Task: estimate the rev-vdW-DF2 result for H loss from adsorbed Co(CH2CHCH2)(CO)3 to give Co(CH2CHCH)(CO)3* and H* on the Co/Si termination of CoSi(100) after preadsorption of 6.4 Cl atoms nm⁻² (1.56 nm² cell) (remark: this method missed its lab check on clean surfaces' barriers; the surface itself rearranges; the layer rearranges into a higher form than its reference, and a lower one may exist; the barrier may be too high, as the path starts above the reactants' lowest state).
Answer: activation barrier relative to the adsorbed reactant 0.76 eV

Task: estimate the RPBE//rev-vdW-DF2 result for the reaction Al(CH3CH(CH2)CH3)2(iPr-amd)* → Al(CH3CH(CH2)CH3)2* + iPr-amd* on Al-terminated NiAl(100) (iPr-amd: N,N'-diisopropylacetamidinate) (remark: the top lies below the separated reactants or products).
Answer: transition-state energy relative to the gas-phase reactant 1.02 eV

Q: What does DD-PBE0 on HSE06 geometries give for the As-B pair (As_{Si}–B_{C}) in 4H-silicon carbide (4H polytype, charge +1, spin 1/2, on the quasi-cubic site of C and the quasi-cubic site of Si, about C1 symmetry, nucleus: C with 4 Si at 1.89 to 1.91 Å, 3.07 Å from the atom with the most spin, mean of 2 alike) (remark: probably depends on the cell's size)?
A: The A_iso(¹³C) is 11.4 MHz, the dipolar ¹³C hyperfine coupling constant T (A∥ = a_iso + 2T) is 10.5 MHz and the net unpaired spin inside the atomic Voronoi polyhedron is 0.095 electrons.

Task: estimate the harmonic transition-state theory on r²SCAN+rVV10//rev-vdW-DF2 result for the reaction AlH3(N(CH3)3)* → AlH3* + N(CH3)3* on Al-terminated RuAl(100) precovered with 2.5 acac per nm² (1.61 nm² cell, acac: acetylacetonate) (remark: the same calculation in rev-vdW-DF2 missed its lab check on clean surfaces' barriers; the barrier may be too high, as the path starts above the reactants' lowest state; may be too fast, as any rise to the separated fragments isn't counted).
Answer: log10 kf(200 °C) in s⁻¹ 4.1, log10 kf(300 °C) in s⁻¹ 5.8, log10 kf(400 °C) in s⁻¹ 7.0 and log₁₀ of the reaction probability per gas-surface collision at 300 °C, without blocking by the layer 0.0

Task: estimate the RPBE result for vacancy-mediated Sn diffusion on the Pt sublattice in platinum (Pt) (path: the lowest for long-range travel).
Answer: E_mig 1.20 eV

Task: estimate the r²SCAN+rVV10 result for the etch step (*Ge)GeHF2 + HCl(g) → *GeH + GeHClF2(g) (HCl breaking the last Ge-Ge back bond) on slab of Ge(111) whose top-layer atoms are each capped with one H (1.25 nm² cell).
Answer: dipole change Δμ per cell along the outward surface normal (TS minus starting surface) -0.09 e Å, Hirshfeld atomic charge q(Cl) of the reacting atom at the TS -0.20 e, Hirshfeld atomic charge q(H) of the reacting atom at the TS -0.01 e and dipole moment change Δμz per cell (z pointing out of the surface, after minus before the step, any volatile product removed) 0.27 e Å

Q: What does DD-r²SCAN give for Mg on Ga's site next to a vacancy of Ga in wurtzite GaN (P63mc) (net spin 1 μB at charge +1 and 0 μB at charge 0) (remark: such values missed their lab check)?
A: The free-to-bound emission linewidth at 0 K (electron capture in charge state +1) is 0.43 eV.

Q: What does r²SCAN+rVV10 give for pristine CoSi2(111) slab with Si-Co-Si trilayer termination after I adsorption at 0.9 per nm² (1.10 nm² cell) (remark: from a provisional projection)?
A: The ICOHP_avg,before of retained Si–Co back bonds for surface Si that ends up bonded to 1 added I is -2.43 eV and the mean ICOHP of the intact Si–Co back bonds after modification, for surface Si bonded to 1 added I is -2.28 eV.